{"compound": "fourth intermediate in the aqueous cleavage of the Si-O bond of SiF3-OSn(OH)3 (a cluster model of a silicate of Sn) by HF2⁻", "system": "3 further explicit waters, etchant at 1 mol/L, associative path; at this point: adduct", "method": "ωB97M-V/SMD//B3LYP-D4", "Si-O Wiberg bond order (bond to the leaving group)": 0.43, "intrinsic atomic orbital charge on the central Si [e]": 1.97, "intrinsic atomic orbital charge on the leaving O [e]": -0.84}
{"compound": "intermediate in the aqueous cleavage of the Si-O bond of Si(OH)3-OAl(OH)3⁻ (a cluster model of a silicate of Al) by acid hydrolysis with H3O⁺", "system": "3 further explicit waters, etchant at 1 mol/L, associative path; at this point: adduct", "method": "ωB97M-V/SMD//B3LYP-D4", "Si-O Wiberg bond order (bond to the leaving group)": 0.51, "intrinsic atomic orbital charge on the central Si [e]": 1.89, "intrinsic atomic orbital charge on the leaving O [e]": -0.88}
{"compound": "third intermediate in the aqueous cleavage of the Si-O bond of SiF3-OGa(OH)2(H2O) (a cluster model of a silicate of Ga) by HF with H3O⁺", "system": "3 further explicit waters, etchant at 1 mol/L, its parts already together, associative path; at this point: adduct", "method": "ωB97M-V/SMD//B3LYP-D4", "Si-O Wiberg bond order (bond to the leaving group)": 0.44, "intrinsic atomic orbital charge on the central Si [e]": 1.97, "intrinsic atomic orbital charge on the leaving O [e]": -0.81}
{"compound": "intermediate of the SiF3-OSi(OH)3 + F⁻ reaction (Si–O cleavage, aqueous, SiO2 cluster model)", "system": "no further explicit waters, etchant at 1 mol/L, associative path; at this point: adduct", "method": "ωB97M-V/SMD//B3LYP-D4", "Si-O Wiberg bond order (bond to the leaving group)": 0.68, "intrinsic atomic orbital charge on the central Si [e]": 2.06, "intrinsic atomic orbital charge on the leaving O [e]": -1.03}